Zn on Hf's site near the interface of amorphous HfO2 on amorphous InGa3Zn2O8 (2.5 Å into the amorphous HfO2 from interface 2, at a site bonded to 6 O) was studied in HSE06 (remark: one site in one model; a metastable level; the glass itself may hold the carrier; includes a wider rearrangement of the stack; involves a charge at which the stack's own anions bond to each other; not converged with the cell's size; this method missed its lab check; includes rebonding), where its energy of the vertical +1 → 0 charge transition level measured from the valence band edge of amorphous InGa₃Zn₂O₈ equals 3.39 eV, its reorganization energy in the final charge state, q = +1 → 0 equals 2.58 eV, its energy of the vertical 0 → +1 charge transition level measured from the valence band edge of amorphous InGa₃Zn₂O₈ equals 0.09 eV, its reorganization energy in the final charge state, q = 0 → +1 equals 0.72 eV and its configuration-coordinate difference ΔQ between the +1 and 0 charge states equals 16.7 amu^½ Å.

Within HSE06, N on O's site near the interface of amorphous Al2O3 on amorphous InGa3Zn2O8 (2.5 Å into the amorphous InGa3Zn2O8 from interface 1, at a site bonded to 2 Ga + 2 Zn) (remark: one site in one model; a metastable level; the glass itself may hold the carrier; includes a wider rearrangement of the stack; not converged with the cell's size; an unsure charge correction; this method missed its lab check; includes rebonding) is found to have an energy of the vertical +2 → +3 charge transition level measured from the valence band edge of amorphous InGa₃Zn₂O₈ of 0.33 eV, a reorganization energy in the final charge state, q = +2 → +3 of 1.65 eV and a configuration-coordinate difference ΔQ between the +3 and +2 charge states of 14.5 amu^½ Å.